First-principles data

With GGA-PBE, we obtain for La2Cu9Mn3As7 (No. 6) a largest atomic spin magnetic moment of 3.850 μB.

Calculations on Mo4AlS8 (F-43m) with r²SCAN yield a largest atomic spin magnetic moment of 0.170 μB.

Calculations on WNi2Si3 (No. 26) with GGA-PBE yield a largest atomic spin magnetic moment of 0.000 μB.

Calculations on Ca2FeP2O8 (No. 12) with PBE+U yield a largest atomic spin magnetic moment of 3.750 μB.

Calculations on K3NiSi2O7 (No. 194) with PBE+U yield a largest atomic spin magnetic moment of 1.840 μB.

With r²SCAN, we obtain for Cr2OSI2 (No. 25) a largest atomic spin magnetic moment of 3.107 μB.

With r²SCAN, we obtain for AuFeOS (R3m) (-1.2% biaxial strain in the (0001) plane) a largest atomic spin magnetic moment of 1.916 μB.

Calculations on CuMn3O2F6 (P21/c) with r²SCAN yield a largest atomic spin magnetic moment of 4.300 μB.

With GGA-PBE, we obtain for Fe3GaO6 (No. 146) (-1% biaxial strain in the (0001) plane) a largest atomic spin magnetic moment of 3.758 μB, a strain energy per atom of 2.530 meV atom⁻¹ and an average in-plane stress (tensile positive) of -3.598 GPa.

Calculations on VBrCl (No. 8) (+0.5% uniaxial strain along [100]) with PBE+D3(BJ) yield a largest atomic spin magnetic moment of 2.330 μB, a strain energy per atom of 0.090 meV atom⁻¹ and a stress along the uniaxial loading direction (positive for tension) of 0.258 GPa.

Calculations on Sc2Fe3NiSi4 (No. 28) with GGA-PBE yield a largest atomic spin magnetic moment of 1.450 μB.

Calculations on VNbO2Se2 (Cmmm) with HSE yield a largest atomic spin magnetic moment of 1.921 μB.

With MS2, we obtain for GdScO3 (gadolinium scandate) (No. 25) a largest atomic spin magnetic moment of 6.816 μB.

With r²SCAN, we obtain for BaMnP2O8 (P-3m1) a largest atomic spin magnetic moment of 2.860 μB.

With HSEsol, we obtain for MoVS4 (P-6m2) (-2.4% biaxial strain in the (0001) plane) a largest atomic spin magnetic moment of 0.930 μB.

With GGA-PBE, we obtain for hexagonal Gd2O3 (P-3m1) (-3% uniaxial strain along [11-20], other dimensions held) a largest atomic spin magnetic moment of 6.877 μB.